DFT results

[PBEsol on r2SCAN+rVV10 geometries] t-HfO₂ (110) slab in vacuum (P42/nmc, 6 cation layers), indexed with a = 3.6 Å, b = 3.6 Å, c = 5.2 Å, coverage of 1 NH₃ per 26 Å² on each surface (remark: not checked against measurements; it may have no barrier to the lower form; sensitive to the arrangement of H; only metastable): unsigned vacuum potential jump ΔV_vac between opposite faces = 0.02 eV
[r2SCAN+rVV10] freestanding GeO₂ thin film with (110) surfaces and 4 cation layers derived from the orthorhombic α-PbO₂-type structure (Pbcn), indexed with a = 4.3 Å, b = 5.3 Å, c = 4.8 Å, coverage of 2 HF per 33 Å² on each surface (remark: not checked against measurements; sensitive to the arrangement of H): unsigned vacuum potential jump ΔV_vac between opposite faces = 0.00 eV, ionisation energy minus that of the adsorbate-free film (taken from the bulk valence band edge, mean of both sides) = 0.30 eV
[PBEsol on r2SCAN+rVV10 geometries] substrate-free (0001) slab of 4 cation planes cut from hexagonal La₂O₃ (space group P-3m1), hkl for a 3.9 × 3.9 × 6.1 Å cell, 2×2 in-plane cell, +3 HCl per face per 53 Å² (remark: not checked against measurements; the film left that phase as it relaxed, and what it became depends on the search; the phase may yet survive in DFT; sensitive to the arrangement of H): unsigned vacuum potential jump ΔV_vac between opposite faces = 0.09 eV
[r2SCAN+rVV10] a free-standing (100) film of 6 cation layers cut from non-polar orthorhombic (Pbcn) ZrO2, indexed on a 5.0 × 5.6 × 5.2 Å cell, with 1 HF taken up on each face per 29 Å² cell (remark: not checked against measurements; the Pbcn crystal isn't quite a minimum; sensitive to the arrangement of H): unsigned vacuum potential jump ΔV_vac between opposite faces = 0.00 eV